formula; space group; system; theory; result
(H3O)4(SO4)2·9H2O; Cm; -; r2SCAN+rVV10; "E_above_hull 0.0 meV per atom; cohesive energy per atom 3.70 eV per atom; density ρ 1.63 g/cm^3"
LaYNiIr; #38; -; r²SCAN; "bare plasma frequency ωpl 4.00 eV; Fermi velocity vF (rms) 4.81 ×10⁵ m/s; ρ0λ product 15.3 ×10⁻¹⁶ Ω m²; ωp,min 3.75 eV; maximum plasma frequency 4.16 eV; electrical resistivity times electron mean free path (ρ·λ) for transport along the best axis 13.6 ×10⁻¹⁶ Ω m²"
Hf2Fe2Ge2C; C2/m; -; r²SCAN; mean atomic volume 14.4 A^3/atom
CaRhB4; #65; -; r²SCAN; "imaginary part of the interband dielectric function at 3 eV 14; imaginary part of the interband dielectric function at 5 eV 6.7"
Ba7CoV6O21Cl4; #63; -; r2SCAN+U shifted to the HSE06 gap; "index of refraction along a at a wavelength of 589 nm 2.05; nb(589 nm) 2.04; refractive index n in the crystallographic c direction at λ = 589 nm 1.94"
KAlTe2; #15; -; HSE06; "calculated minimum direct band gap 2.84 eV; bandgap calculated with spin–orbit coupling (SOC) 2.77 eV; calculated direct band gap with SOC 2.77 eV"
Ti3P-type La3Ge; -; -; r²SCAN; "Vzz(Ge) -2.38 ×10²¹ V/m²; Ge quadrupolar asymmetry parameter ηQ 0.34; magnitude of e²qQ/h at the Ge site 11.3 MHz; highest nuclear quadrupole resonance frequency of germanium 1.86 MHz"
LaYZn2Ga2; #164; -; r²SCAN; "intensity reflection coefficient at 450 nm 41 %; intensity reflection coefficient at 550 nm 48 %; intensity reflection coefficient at 633 nm 50 %; intensity reflection coefficient at 650 nm 51 %"
C26H31N3O6; #1; -; r2SCAN+rVV10; "n(C 2p) per atom summed over filled states 2.7; VBM-referenced center of mass of the occupied C 2p partial DOS -4.60 eV; n(H 1s) per atom summed over filled states 0.7; VBM-referenced center of mass of the occupied H 1s partial DOS -4.69 eV; n(O 2p) per atom summed over filled states 4.6; VBM-referenced center of mass of the occupied O 2p partial DOS -3.53 eV"
CuRuO3F; #2; -; r²SCAN; spacing between the uppermost valence band and the next one of like spin 0.00 eV
CuPt2Te4; #65; -; r2SCAN+rVV10; "perceptual lightness L* 78; CIE a* -2; CIE 1976 b* coordinate 1; C*ab 2"
NaHg5; #65; -; r²SCAN; "spectral position of the reflectivity minimum 700 nm; reflectance at the dip 48 %"
AcCoPaO5; #15; -; r2SCAN+U; mean atomic volume 16.0 A^3/atom
BaNiSn3; #31; tin-119 Mössbauer spectra; r²SCAN; average isomer shift relative to CaSnO3 or SnO2 2.27 mm/s
Sr2MnSnSe5; #36; -; r2SCAN+rVV10; ΔHf -1.37 eV per atom
LaCO; #12; -; r2SCAN shifted to the HSE06 gap; "nb(589 nm) 2.03; index of refraction at 589 nm along a principal axis tilted 33° from a 2.04; refractive index at 589 nm at 27° to the c axis 2.21"
YZrGe4; Amm2; -; r²SCAN; "free-carrier plasma energy without interband screening 3.96 eV; unscreened plasma energy (minimum over polarisation directions) 2.17 eV; lowest bulk plasmon energy 16.60 eV; absorptance averaged over the solar spectrum in the opaque limit 42 %; luminous transmittance of a 10 nm thick film 24 %; hyperbolic bandwidth 0.00 eV"
BaPd2GaSn; #129; -; r²SCAN; "perceptual lightness L* 83; CIE a* -3; CIE 1976 b* coordinate 17; C*ab 17"
YRh2Al10; #63; -; r²SCAN; "imaginary part of the interband dielectric function at 0.5 eV 66; imaginary part of the interband dielectric function at 0.75 eV 55; imaginary part of the interband dielectric function at 1 eV 48; imaginary part of the interband dielectric function at 1.25 eV 43; imaginary part of the interband dielectric function at 1.5 eV 32; imaginary part of the interband dielectric function at 2 eV 34"
Ba2TaO3N; Immm; -; r²SCAN; "n(N 2p) per atom summed over filled states 4.4; VBM-referenced center of mass of the occupied N 2p partial DOS -1.65 eV"
Y2PdN2; #139; -; r²SCAN; "spectral position of the reflectivity minimum 420 nm; reflectance at the dip 21 %"
TiV2Au; #40; -; r²SCAN; Fermi-level DOS including spin-orbit effects 0.84 per eV per atom
Sc2CoPt; #225; -; r²SCAN; "n(Sc 3d) per atom summed over filled states 1.9; centre of gravity of the occupied Sc 3d states with respect to the Fermi energy -2.43 eV; n(Co 3d) per atom summed over filled states 7.8; centre of gravity of the occupied Co 3d states with respect to the Fermi energy -2.09 eV; n(Pt 5d) per atom summed over filled states 8.9; centre of gravity of the occupied Pt 5d states with respect to the Fermi energy -4.12 eV"
Mn3Rh12Ir; #123; -; r²SCAN; "Mn 3d PDOS at EF (states/eV/Mn atom) 0.50; Rh 4d PDOS at EF (states/eV/Rh atom) 1.03; Ir 5d PDOS at EF (states/eV/Ir atom) 1.07"